Computed values

Crystal	Space group	Theory	Electron effective mass in the lightest direction [m₀]	Electron effective mass in the heaviest direction [m₀]	Energy separation to the next conduction band at the CBM [eV]	Minimum CB to CB+1 separation ΔE_min around the CBM [eV]	Energy separation between the CBM and the opposite-spin conduction band edge [eV]	Effective hole mass m_h* along the direction of smallest mass [m₀]
CdZnSeS	No. 17	r2SCAN	0.15	0.16	1.81	1.73	0.00	0.62